Simulation summary

Compound & Case & Theory & Remark & Result \\
\hline
MoOF$_4$(a) → MoF$_4$(a) + O(a) on the Mo(110) surface with a preadsorbed oxygen density of 8.0 atoms/nm² & simulation cell of 1.12 nm² in the surface plane & harmonic transition-state theory on r2SCAN+rVV10//rev-vdW-DF2 & the same calculation in rev-vdW-DF2 missed its lab check on clean surfaces' barriers; the layer rearranges into a higher form than its reference, and a lower one may exist & log10 of the forward rate constant in s⁻¹ at 200 °C 12.3; log10 of the forward rate constant in s⁻¹ at 300 °C 12.3; log10 of the forward rate constant in s⁻¹ at 400 °C 12.4; log10 of the site-normalized backward rate constant in s⁻¹ at unit coverages, 300 °C 5.8; log10 γ (reaction probability per gas-phase collision with the surface, no blocking by the layer, 300 °C) 0.0 \\
bare W(110) versus amorphous Si3N4 with 4.3 NH2 and 4.3 NH per nm² & initial uptake of dicarbonyl(methylcyclopentadienyl)(nitrosyl)molybdenum after the inhibitor acetylacetone (enol) (100 Pa; a full layer wherever it stays), precursor at 10 Pa & transition-state theory on rev-vdW-DF2//r2SCAN+rVV10 (no better than guessing on published processes) & this method missed its lab check on sticking probabilities; first steps on ideal surfaces, not a film's selectivity; one patch of a glass that a learned potential made; the slab has a lower form; this approach missed its lab check on selectivity; uptake on W(110) is rough & log10(R_W(110)/R_Si$_3$N$_4$) for uptake at 150 °C -1.7; log10(R_W(110)/R_Si$_3$N$_4$) for uptake at 250 °C -2.0; log10(R_W(110)/R_Si$_3$N$_4$) for uptake at 350 °C -2.7 \\